α-cristobalite SiO2(101) with 4.9 single silanols per nm², Si atom (bonded to 2 F, and to O of the surface) of intact adsorbed SiF2, coverage 0.61 per nm² by r2SCAN ΔSCF on r2SCAN+rVV10 geometries (remark: not checked against measurements; at best metastable, as a reacted form is lower) → Si 2p3/2 XPS peak shift in binding energy, referenced to Si with 2 bonded F neighbours in SiF$_{2}$ vapour -1.76 eV, Si 2p3/2 binding-energy shift excluding final-state relaxation, relative to Si coordinated to 2 F in gaseous SiF$_{2}$ -0.50 eV, final-state relaxation contribution to the Si 2p3/2 chemical shift from silicon bonded to 2 fluorine atoms in the free SiF$_{2}$ molecule -1.26 eV
clean TiN(100) slab, Si atom (bonded to 3 Cl, and to Ti of the surface) of intact adsorbed Si2Cl6, adsorbate coverage of 0.86 per nm² by r2SCAN ΔSCF on r2SCAN+rVV10 geometries (remark: not checked against measurements; partly dissociated, with a bond stretched by over 18%) → chemical shift of the silicon 2p3/2 binding energy relative to Si with 3 Cl and one Si as neighbours in Si$_{2}$Cl$_{6}$ vapour after adding the work function of the surface without adsorbate -4.77 eV, Si 2p3/2 core-level shift in the initial-state approximation (referenced to Si bonded to 3 Cl and Si in gas-phase Si$_{2}$Cl$_{6}$, with the pre-adsorption work function added) -2.32 eV, final-state term of the Si 2p3/2 CLS (ref. Si bound to 3 Cl and Si in Si$_{2}$Cl$_{6}$ gas, adsorbate-free surface WF added) -2.45 eV
Ru(0001) (clean surface), Si atom (in ClSi; bonded to Cl, and to 3 Ru of the surface) of reacted SiH3Cl (split into ClSi (on Ru) and 3 × H (on Ru)), adsorbate coverage of 0.99 per nm² by r2SCAN ΔSCF on r2SCAN+rVV10 geometries (remark: not checked against measurements; other products may be lower) → vacuum-referenced Si 2p3/2 BE shift (adsorbate-free substrate's work function added) from the gas-phase SiH$_{3}$Cl value for Si with bonds to 3 H and Cl -3.24 eV, initial-state part of the Si 2p3/2 shift (relative to Si bonded to 3 H and Cl in gaseous SiH3Cl, after adding the adsorbate-free surface's work function) 0.59 eV, final-state (screening) part of the Si 2p3/2 shift (relative to Si bonded to 3 H and Cl in gaseous SiH3Cl, after adding the adsorbate-free surface's work function) -3.83 eV
Ir(111) slab with a p(2×2) array of O adatoms in threefold fcc positions (¼ monolayer), Si atom (in C3H9Si; bonded to 3 C, and to O of the surface) of reacted SiHMe3 (split into C3H9Si (on O) and H (on O)), adsorbate coverage of 0.98 per nm² by r2SCAN ΔSCF on r2SCAN+rVV10 geometries (remark: not checked against measurements; other products may be lower) → core-level Si 2p3/2 binding-energy shift (relative to Si bonded to H and 3 C in gaseous SiHMe3, after adding the adsorbate-free surface's work function) 0.56 eV, initial-state part of the Si 2p3/2 shift (relative to Si bonded to H and 3 C in gaseous SiHMe3, after adding the adsorbate-free surface's work function) 2.13 eV, final-state (screening) part of the Si 2p3/2 shift (relative to Si bonded to H and 3 C in gaseous SiHMe3, after adding the adsorbate-free surface's work function) -1.57 eV
am-Al$_{2}$O$_{3}$ with a surface F concentration of 7.2 at./nm², Si atom (in F3Si; bonded to 3 F, and to O and F of the surface) of reacted SiF4 (split into F3Si (on Al, F and O) and F (on Al)), adsorbate coverage of 0.90 per nm² by r2SCAN ΔSCF on r2SCAN+rVV10 geometries (remark: not checked against measurements; one small patch, and a learned potential made the glass; the surface is metastable, as it has a lower form; other products may be lower) → Si 2p3/2 XPS peak shift in binding energy, referenced to Si with 4 bonded F neighbours in SiF$_{4}$ vapour -0.89 eV, Si 2p3/2 binding-energy shift excluding final-state relaxation, relative to Si coordinated to 4 F in gaseous SiF$_{4}$ 0.70 eV, final-state relaxation contribution to the Si 2p3/2 chemical shift from silicon bonded to 4 fluorine atoms in the free SiF$_{4}$ molecule -1.59 eV
bare Si(100) in the p(2×2) buckled-dimer reconstruction, Si atom (bonded to 2 C and 2 Cl) of intact adsorbed SiMe2Cl2, adsorbate coverage of 0.85 per nm² by HSE06 ΔSCF on r2SCAN+rVV10 geometries (remark: not checked against measurements; at best metastable, as a reacted form is lower; less sure, as electrons probably drifted into a level that the hole pulls down) → core-level Si 2p3/2 binding-energy shift (relative to Si bonded to 2 C and 2 Cl in gaseous SiMe2Cl2) -0.33 eV
clean m-HfO$_{2}$($\bar{1}$11), Si atom (in H6NSi2; bonded to 3 H and N; one of 2 alike) of reacted trisilylamine (split into SiH3 (on O) and H6NSi2 (on Hf)), adsorbate coverage of 0.76 per nm² by HSE06 ΔSCF on r2SCAN+rVV10 geometries (remark: not checked against measurements; other products may be lower) → Si 2p3/2 core-electron binding energy shift (ΔCEBE) relative to Si attached to 3 H and N in an isolated SiH$_{3}$(NSi$_{2}$H$_{6}$) molecule -1.11 eV